Simulation summary

Formula & Space group & System & Functional & Remark & Result \\
\hline
cubic Mo & Im$\bar{3}$m & decohesion at a (100) layer of lithium atoms substituting for molybdenum, Li areal density 2.52 nm⁻², i.e. 1 per 4 in-plane primitive cells, uncharged cell, interlayer spacing 1.58 Å at the cut & PBEsol on rescaled r2SCAN geometries & not checked against measurements; may be of another magnetic state & Griffith work of fracture after relaxation (both fracture surfaces together) 6.04 J m⁻² \\
Si(001)/SiO$_2$ interface & - & Si dangling bond (backed by three Si, a centre of the Pb family) near the interface, 0.9 Å into the Si from interface 1, total charge 0, reaction: Si-F + H2O → Si-OH + HF & RPBE & one path at one site in one model; the products have a lower arrangement; not checked against measurements & reverse reaction barrier 0.77 eV \\